LDA run on NbIrSi (Pnma) (remark: doubtful: it includes the strain energy of another functional's geometry) finished: energy of formation = -0.90 eV per atom
PBEsol run on S1 Se1 Zr1, free-standing 2D crystal, on the lattice of SnSSe (remark: doubtful) finished: ionization potential = 5.90 eV
PBE run on Ca3 Cl2 Cu2 O4 (I4/mmm) finished: volume = 15.0 Å³ per atom
PBE run on ordered W0.25Mo0.75 (P2/m), +1.5% biaxial strain in the (001) plane finished: density of states within about 0.2 eV of the Fermi level = 0.579 states/eV per atom